First-principles data

gaseous BMe(NEtMe)⁻, singlet, anion of: (ethylmethylamido)(methyl)boron; ωB97X-D3(BJ) (remark: more diffuse functions might bind the anion more; the ion is at best metastable); net Hirshfeld charge on the B atom -0.39 e; Hirshfeld (stockholder) charge of the coordinated methyl group -0.28 e; NMeEt ligand charge (Hirshfeld) -0.32 e
aqueous cleavage of the Si-O bond of Si(OSi(OH)3)2(OH)-OSi(OH)3 (a cluster model of SiO2) by F⁻, 1 M etchant, 3 more waters treated explicitly, associative channel; LC-ωPBE-D3(BJ)/SMD//B3LYP-D4 (remark: this method missed its lab check); relative Gibbs energy of the pre-reactive complex (25 °C, separated reactants as zero) -3.0 kJ mol⁻¹; ΔG_TS1 relative to the sum of the isolated reactants (Si–F bond making, T = 25 °C) 40.7 kJ mol⁻¹; ΔG(INT) vs. separated reactants (adduct, 25 °C) 31.2 kJ mol⁻¹; relative free energy of TS2 at 25 °C (Si-O cleavage, separated reactants taken as zero) 64.2 kJ mol⁻¹; G(product complex) − G(separated reactants) at 25 °C 25.7 kJ mol⁻¹